[r2SCAN-L] KRbLiHgF6 (F-43m) (remark: doubtful: the cell and its end members may not have kept one structure): energy relative to the composition-weighted average of Rb₂LiHgF₆ and K₂LiHgF₆ in their Fm3̄m forms = 1.149 meV/atom